Calculated properties

| formula | case | method | remark | result |
|---|---|---|---|---|
| amorphous In-Ga-Zn oxide (In:Ga:Zn = 1:3:2) | Ga atom (bonded to 4 O at 1.81 to 1.92 Å) (the lower in coupling of 2 such), defect-free, quenched sample 5 | HSE06 on r²SCAN geometries | such values missed their lab check; a learned potential made the glass | C_Q(⁷¹Ga) 19.0 MHz |
| amorphous form of InGaZnO4 | Ga atom (bonded to 5 O; to 6 O without the defect; 3.49 Å from the defect) at interstitial H (charge -1; as a hydroxyl; nearest metals Ga at 2.5 Å, In at 2.7 Å, In at 2.9 Å, In at 2.9 Å and Zn at 3.0 Å) | r2SCAN | such values missed their lab check; a learned potential made the glass; it may ionize in a larger cell; metals trap two of the electrons, and in HSE06 such forms are almost never as stable as charge +1; includes a lasting rearrangement of the glass | C_Q(⁷¹Ga) -23.9 MHz; η (EFG) 0.78 |
| amorphous In-Ga-Zn oxide (In:Ga:Zn = 1:2:1) | Ga atom (bonded to 4 O; 3.71 Å from the defect) at interstitial H (charge -1; as a hydroxyl; nearest metals In at 2.6 Å, Ga at 2.6 Å, In at 2.6 Å, Ga at 2.9 Å and Ga at 3.3 Å) | LAK on r²SCAN geometries | such values missed their lab check; a learned potential made the glass; metals trap two of the electrons, and in HSE06 such forms are almost never as stable as charge +1; includes a lasting rearrangement of the glass | C_Q(⁷¹Ga) -16.5 MHz |
| amorphous In-Ga-Zn oxide (In:Ga:Zn = 1:1:2) | Ga atom (with a share of the trapped electrons; neighbours O at 1.87, 1.87, 2.16 and 2.34 Å; nearest metal Ga at 2.68 Å; 1.59 Å from the defect) at an O vacancy (charge 0; the missing O was bonded to 2 Ga and 1 Zn; nearest metals Ga at 1.6 Å, Ga at 1.6 Å, Zn at 2.4 Å, Zn at 3.2 Å and Zn at 3.6 Å) | HSE06 on r²SCAN geometries | such values missed their lab check; a learned potential made the glass | C_Q(⁷¹Ga) 29.5 MHz; η (EFG) 0.50 |
| amorphous In-Ga-Zn-O (In:Ga:Zn = 3:2:1) | Ga atom (bonded to 5 O at 1.84 to 2.11 Å), pristine structure from quench run 1 | r²SCAN with semicore states | such values missed their lab check; a learned potential made the glass | C_Q(⁷¹Ga) 22.4 MHz |
| amorphous In-Ga-Zn-O (In:Ga:Zn = 2:1:1) | Ga atom (with a share of the trapped electrons; neighbours O at 1.83, 1.87 and 1.89 Å; nearest metal In at 2.62 Å; 4.23 Å from the defect) at interstitial H (charge -1; as a hydroxyl; nearest metals In at 2.8 Å, In at 2.8 Å, In at 2.9 Å, In at 3.0 Å and In at 3.1 Å) | LAK on r²SCAN geometries | such values missed their lab check; a learned potential made the glass; it may ionize in a larger cell; metals trap two of the electrons, and in HSE06 such forms are almost never as stable as charge +1; includes a lasting rearrangement of the glass | C_Q(⁷¹Ga) 15.0 MHz; η (EFG) 0.42 |
| amorphous In-Ga-Zn-O (In:Ga:Zn = 2:2:1) | Ga atom (bonded to 5 O; 3.65 Å from the defect) at interstitial H (charge +1; as a hydroxyl; nearest metals Zn at 2.3 Å, Zn at 2.5 Å, In at 2.7 Å, Ga at 2.9 Å and Ga at 3.0 Å) | LAK on r²SCAN geometries | such values missed their lab check; a learned potential made the glass; includes a lasting rearrangement of the glass | C_Q(⁷¹Ga) -10.8 MHz |
| amorphous form of Ga2O3 | Ga atom (bonded to 4 O at 1.80 to 1.91 Å), pristine structure from quench run 2 | LAK on r²SCAN geometries | such values missed their lab check; a learned potential made the glass | C_Q(⁷¹Ga) -26.2 MHz |
| amorphous Ga-Zn oxide (Ga:Zn = 5:1) | Ga atom (bonded to 5 O; 3.12 Å from the defect) at an O vacancy (charge 0; the missing O was bonded to 3 Ga; nearest metals Ga at 1.5 Å, Ga at 1.9 Å, Ga at 2.5 Å, Ga at 3.1 Å and Ga at 3.5 Å) | HSE06 on r²SCAN geometries | such values missed their lab check; a learned potential made the glass | C_Q(⁷¹Ga) -22.1 MHz |
| a-InGaO (In:Ga = 3:1) | Ga atom (bonded to 4 O at 1.82 to 1.89 Å), pristine structure from quench run 4 | HSE06 on r²SCAN geometries | such values missed their lab check; a learned potential made the glass | C_Q(⁷¹Ga) 20.4 MHz |
| amorphous In-Ga-Zn-O (In:Ga:Zn = 1:3:6) | Ga atom (with a share of the trapped electrons; neighbours O at 1.84, 1.85 and 2.02 Å; nearest metal Ga at 2.51 Å; 1.67 Å from the defect) at an O vacancy (charge 0; the missing O was bonded to 1 In, 2 Ga and 1 Zn; nearest metals Ga at 1.7 Å, Ga at 1.7 Å, Zn at 1.8 Å, In at 2.7 Å and Ga at 3.2 Å) | r2SCAN | such values missed their lab check; a learned potential made the glass | C_Q(⁷¹Ga) 29.7 MHz; η (EFG) 0.25 |
| amorphous In-Ga oxide (In:Ga = 1:5) | Ga atom (bonded to 6 O; 3.63 Å from the defect) at an O vacancy holding one H (charge +1; as H on metal; the missing O was bonded to 1 In and 3 Ga; nearest metals Ga at 2.0 Å, In at 2.3 Å, Ga at 2.4 Å, Ga at 2.9 Å and In at 3.6 Å) | r2SCAN | such values missed their lab check; a learned potential made the glass | C_Q(⁷¹Ga) 12.7 MHz; η (EFG) 0.87 |
| amorphous In-Ga-Zn oxide (In:Ga:Zn = 4:1:1) | Ga atom (bonded to 4 O; 3.72 Å from the defect) at an O vacancy (charge +2; the missing O was bonded to 3 In and 1 Zn; nearest metals In at 2.4 Å, In at 2.4 Å, In at 2.5 Å, Zn at 2.5 Å and Zn at 3.2 Å) | HSE06 on r²SCAN geometries | such values missed their lab check; a learned potential made the glass | C_Q(⁷¹Ga) -20.4 MHz |
| amorphous Ga-Zn oxide (Ga:Zn = 2:1) | Ga atom (with a share of the trapped electrons; neighbours O at 1.85, 1.88 and 1.93 Å; nearest metal Ga at 2.64 Å; 1.61 Å from the defect) at an O vacancy (charge 0; the missing O was bonded to 3 Ga; nearest metals Ga at 1.4 Å, Ga at 1.6 Å, Ga at 2.3 Å, Zn at 3.2 Å and Ga at 3.3 Å) | HSE06 on r²SCAN geometries | such values missed their lab check; a learned potential made the glass | C_Q(⁷¹Ga) -19.7 MHz; η (EFG) 0.41 |
| amorphous In-Ga oxide (In:Ga = 1:1) | Ga atom (bonded to 4 O; 3.46 Å from the defect) at interstitial H (charge -1; as H on metal; nearest metals Ga at 1.8 Å, In at 2.0 Å, In at 2.7 Å, In at 3.1 Å and In at 3.4 Å) | HSE06 on r²SCAN geometries | such values missed their lab check; a learned potential made the glass; usually not the lowest form at this charge; includes a lasting rearrangement of the glass | C_Q(⁷¹Ga) 16.6 MHz |